Task: estimate the HSE06 hybrid DFT result for CsRbLi2BrCl3 [Cm].
Answer: computed band gap 5.75 eV

Task: estimate the HSE06 hybrid DFT result for SrAg2GeS4 [I222].
Answer: computed band gap 1.42 eV
In experiments on SrAg2GeS4 (tetragonal), the band gap is 1.73 eV.